Simulation summary

r2SCAN+rVV10//rev-vdW-DF2 gives the elementary step cyclo[CCHCHCH(O)CHCH]* + O* -> cyclo[CCCHCH(O)CHCH]* + OH* on the Ru(10-15) surface (remark: not checked against measurements) a Δ_rE for separately adsorbed species of 0.29 eV.

RPBE//rev-vdW-DF2 predicts that the reaction MoO(acac)2* → MoO(acac)* + acac* on Mo(110) (acac: acetylacetonate) (remark: this method puts whole depositions too far uphill) has a Δ_rE for separately adsorbed species of -1.17 eV.

rev-vdW-DF2//r2SCAN+rVV10 gives the reaction O-H* + Ru(dmpd)2 → O-Ru(dmpd)* + Hdmpd (Ru(dmpd)2 = bis(2,4-dimethylpentadienyl)ruthenium) on amorphous SiO2 with 4.1 OH per nm² (1.45 nm² cell) (remark: not checked against measurements; one patch of a glass that a learned potential made; the slab has a lower form) a reaction energy from the separated reactants to the adsorbed products of -0.59 eV, an E(separated products) − E(separated reactants) of 0.92 eV, an E(separated products) − E(separated reactants), with the surface annealed of 0.80 eV and a desorption energy of the gaseous by-product of 1.51 eV.